Simulation summary

a-InGaZnO₄ model prepared by cooling at 270 K/ps, In atom (bonded to 6 O at 2.10 to 2.52 Å), defect-free, quenched sample 5 by DFT-r2SCAN (remark: such values missed their lab check, which had only other elements; a learned potential made the glass) -> nuclear quadrupole interaction constant C_Q(¹¹⁵In) 208 MHz, ηQ 0.69